Simulation summary

Calculations on RbKLiAlH6 in R-3m with r²SCAN yield a volume of 12.8 Å³/atom. Calculations on BiSc2F3 in C2/m with r2SCAN+rVV10 yield an energy of formation of -3.02 eV/atom. With r²SCAN, we obtain for barium lanthanum nickel arsenide (Ba2La2NiAs4) in P21/c an energy of formation of -1.34 eV/atom. With HSE, we obtain for La5P3Te in Cm a theoretical band gap of 0.00 eV. With r²SCAN, we obtain for zirconium silver boride (Zr2AgB3) in P-3m1 a density of 7.03 g/cm³, an energy above competing phases of 42 meV/atom, a cohesive energy of 6.25 eV/atom and a states at Fermi level of 0.34 per eV per atom. Calculations on MnRhB in P-62m with r²SCAN yield a net moment of 1.35 μB/atom. With r2SCAN+rVV10, we obtain for cadmium bromide in Pnnm a density of 5.27 g/cm³, an energy above competing phases of 45 meV/atom and a cohesive energy of 2.43 eV/atom. As measured, CdBr2 (C19, R-3m) has a density of 5.192 g/cm³. As measured, CdBr2 (R-3m) has a cohesive energy of 2.25 eV per atom (heats of formation). With r²SCAN, we obtain for lutetium scandium oxide (LuSc3O6) in R3 a theoretical band gap of 4.42 eV. Calculations on Ba5Mn2Cu2Al2As6Te2 in I-4m2 with HSE yield a theoretical band gap of 0.60 eV. With r2SCAN+rVV10, we obtain for magnesium scandium aluminum sulfide (MgScAlS4) in P4122 (spin-paired calculation) a theoretical band gap of 1.55 eV. Calculations on zinc chromium sulfide (Zn2CrS4) in C2/m with r2SCAN+rVV10 yield a largest atomic moment of 2.80 μB, a magnetisation of 0.00 T and a lead of parallel spins over the best other order of -7 meV per magnetic atom. With GGA-PBEsol, we obtain for a (331) slab of Mn2NbAl intermetallic in Fm-3m a surface energy of 2.78 J/m2. Calculations on a (111) slab of CoNi4Pt intermetallic in Cmmm with r²SCAN yield a work function of 4.50 eV. With r²SCAN, we obtain for platinum carbide (Pt3C) in P21/m (remark: the magnetic order is undecided) a net moment of 0.14 μB/atom. Calculations on BiNi2MoO4NF2 in Cm with HSE yield a theoretical least direct gap of 3.20 eV. With r²SCAN, we obtain for zirconium ruthenium oxide (ZrRu2O5) in Pmn21 a volume of 11.6 Å³/atom.